Computed values

Mo4S5Se3 (space group Pm) (-2.4% biaxial strain parallel to (001)) was studied in GFN1-xTB (tight binding) (remark: doubtful: it relaxed to a cell whose proportions differ from the given one's by over 8%), where its theoretical band gap equals 1.24 eV.
Within GGA-PBE, the samarium iron sulfide SmFe2S4 (space group Cccm) is found to have a lattice constant a of 5.617 Å, a lattice constant b of 9.976 Å and a lattice constant c of 9.989 Å.
Ge6Si5C (space group P3m1) (external pressure of 20 GPa) was studied in GGA-PBEsol, where its change in volume equals -15.29 %.
Within PET-OMat-S (machine-learned potential), the calcium nickel molybdenum oxide Ca2NiMoO6 (space group Fm-3m) (remark: without LO-TO splitting) is found to have a highest zone-center phonon of 839 cm⁻¹.
the indium gallium aluminum phosphide InGa4AlP6 (space group Cm) was studied in GFN1-xTB (tight binding), where its bulk modulus equals 71 GPa.
Within GGA-PBE, Li2NbBiO6 (space group R3) (+3.6% biaxial strain in the (0001) plane) is found to have a strain normal to the (0001) plane of -0.776 %.
In2NSb (space group P3m1) was studied in GGA-PBEsol, where its formation energy equals 0.16 eV per atom.
Within r²SCAN, TaSiC2 (space group P3m1) (P3m1 chemical order, 38% hetero-pairs) is found to have a density of states within about 0.4 eV of the Fermi level of 0.283 states/eV per atom.